{"formula": "α-quartz SiO2", "sg": "P3221", "case": "Hf on Si's site next to N on O's site, charge +1, spin 1, about C1 symmetry", "xc": "PBEsol on HSE06 geometries", "remark": "such values missed their lab check; not corrected for spin contamination; values under 150 MHz may be the supercell's", "spin-spin dipolar zero-field splitting parameter D [MHz]": 44669, "magnitude of the transverse zero-field splitting from dipolar spin-spin coupling alone [MHz]": 138}
{"formula": "zinc-blende gallium phosphide", "case": "oxygen–vacancy complex (OP–VGa), charge 0, spin 1, about C3v symmetry", "xc": "PBEsol on HSE06 geometries", "remark": "such values missed their lab check; not corrected for spin contamination", "spin-spin dipolar zero-field splitting parameter D [MHz]": 715, "magnitude of the transverse zero-field splitting from dipolar spin-spin coupling alone [MHz]": 0.00}
{"formula": "cubic diamond (carbon)", "case": "aluminum-vacancy complex (AlC–VC), charge -1, spin 1, about D3d symmetry", "xc": "DD-PBE0 on HSE06 geometries", "remark": "such values missed their lab check; not corrected for spin contamination", "spin-spin dipolar zero-field splitting parameter D [MHz]": 931, "magnitude of the transverse zero-field splitting from dipolar spin-spin coupling alone [MHz]": 0.00}
{"formula": "hexagonal boron nitride", "case": "beryllium–carbon complex (BeB–CN), at the measured lattice, charge 0, spin 1, about C2v symmetry", "xc": "HSE06", "remark": "such values missed their lab check; the ground state is unsure; not corrected for spin contamination; values under 150 MHz may be the supercell's", "spin-spin dipolar zero-field splitting parameter D [MHz]": 19186, "magnitude of the transverse zero-field splitting from dipolar spin-spin coupling alone [MHz]": 9}